Simulation summary

1. kesterite-type copper zinc tin sulphide, Ag substitutional on Sn (Ag_Sn), 1 of 4 replaced: r²SCAN lattice constant a 5.408 Å, lattice constant c 10.77 Å, mean distance from the doped site to its 4 nearest neighbours 2.459 Å, change in volume per atom -0.665 %